DFT results

formula & system & functional & remark & transition-state energy relative to the adsorbed reactant [eV] \\
\hline
MoO$_2$I* dissociation to MoO$_2$* + I* at the (321) surface of molybdenum & - & optB88-vdW//rev-vdW-DF2 & the same calculation in rev-vdW-DF2 missed its lab check & 0.13 \\
reaction Al(Me-amd)* → Al* + Me-amd* on Ru(10-15) & Me-amd: N,N'-dimethylacetamidinate & RPBE//rev-vdW-DF2 & - & 0.23 \\